Computed values

According to MACE-MPA-0 (machine-learned potential), MoOs2Al (space group Fm-3m) has a min. optical phonon freq. at Γ (imag. as negative) of 59.32 cm^-1.
According to DFT-PBE, CoFeB2 (space group P2_1/m) (+1.5% [010] uniaxial strain) has an a of 3.944 angstrom, a unit-cell edge length b of 3.054 angstrom, a lattice parameter c of 5.236 angstrom, a density ρ of 7.184 g/cm3, an average nearest-neighbour interatomic distance of 1.962 angstrom and a shortest bond length from B to its first coordination sphere of 1.826 angstrom.
According to PBE+D3(BJ), TiSnS2Se2 (space group P3m1) (-3% biaxial strain in the (0001) plane, other dimensions held) has an average nearest-neighbour interatomic distance of 2.519 angstrom, a shortest bond length from S to its first coordination sphere of 2.412 angstrom and a longest S–X distance (X = first-shell neighbor) of 2.538 angstrom.
At the DFT (r2SCAN) level, InGaAl4As6 (space group C222) (+2.4% biaxial strain in the (001) plane) shows a conduction-band effective mass of 0.10 mₑ.
At the DFT-PBEsol level, TaVRe (space group Imma) (+2% uniaxial strain along [001]) shows an a of 4.987 angstrom, a unit-cell edge length b of 5.112 angstrom, a lattice parameter c of 7.255 angstrom, a density ρ of 15.02 g/cm3, an average nearest-neighbour interatomic distance of 2.663 angstrom and a shortest bond length from Re to its first coordination sphere of 2.545 angstrom.
At the EAM (force field) level, NiMo (space group P-6m2) (remark: doubtful: the cell is unstable against strain in DFT) shows an elastic stiffness c11 of 93.13 GPa, an elastic stiffness c12 of 100.9 GPa, an elastic stiffness c13 of 49.18 GPa, an elastic stiffness c33 of 207.3 GPa and an elastic stiffness c44 of 29.56 GPa.
At the PET-OMat-S+D3(BJ) (machine-learned potential) level, NbYO4 (space group P2/c) (+1.5% biaxial strain parallel to (010), zero out-of-plane strain) shows an energy difference ΔE with respect to the unstrained lattice of 6.837 meV per atom and an average in-plane stress (σxx + σyy)/2 (tensile > 0) of 5.688 GPa.
According to DFT (r2SCAN), GaAl2P3 (space group Cmc21) (Cmc21 order with 33% unlike pairs) (remark: doubtful: it includes the strain energy of another functional's geometry) has a formation enthalpy of -0.66 eV atom⁻¹.